Computed values

1. intermetallic Ta3W (#71): r2SCAN calculated band gap 0.00 eV